formula, symmetry, case, functional, remark, result
Ag2CdSiSeTe3, Cm, P1 order with 50% unlike pairs, r2SCAN meta-GGA, doubtful: the differences between the cells may be largely numerical noise or rounding, energy relative to the Cm ordering with 50% unlike pairs 0.086 meV per atom
K2HgTiSe4, #121, -, DFT-LDA, -, directionally averaged hole effective mass (harmonic mean) 0.924 m0